DFT results

Within HSE06 on r2SCAN geometries, an O atom (bonded to 1 In, 1 Ga and 2 Zn; 2.62 Å from the defect) at an O vacancy (charge 0; the missing O was bonded to 2 Ga and 1 Zn; nearest metals Ga at 1.4 Å, Zn at 1.4 Å, Ga at 2.1 Å, Zn at 3.5 Å and Zn at 3.6 Å) in amorphous InGaZnO4 (cooled at 3 K/ps) (remark: such values missed their lab check; a learned potential made the glass) is found to have a ¹⁷O NMR quadrupolar coupling parameter C_Q of -3.43 MHz.

Within HSE06 on r2SCAN geometries, an O atom (bonded to 1 In, 1 Ga and 2 Zn; 3.46 Å from the defect) at interstitial H (charge -1; as a hydroxyl; nearest metals Zn at 2.5 Å, In at 2.7 Å, Ga at 2.8 Å, In at 2.8 Å and In at 3.0 Å) in amorphous In-Ga-Zn oxide (In:Ga:Zn = 1:3:2) (remark: such values missed their lab check; a learned potential made the glass; metals trap two of the electrons, and in HSE06 such forms are almost never as stable as charge +1; includes a lasting rearrangement of the glass) is found to have a ¹⁷O NMR quadrupolar coupling parameter C_Q of 1.91 MHz.